First-principles data

Compound; System; Method; Summed spin population Σρ(C) [electrons]; Summed spin population Σρ(Sc) [electrons]; Summed spin population Σρ(Si) [electrons]; Summed spin population Σρ(Ti) [electrons]
4H-SiC; Sc_Si–Ti_Si pair, 4H polytype, charge 0, spin 1/2, on the quasi-cubic site of Si and the quasi-cubic site of Si, about C1 symmetry; DD-PBE0 on HSE06 geometries; 0.86; 0.10; 0.04; 0.00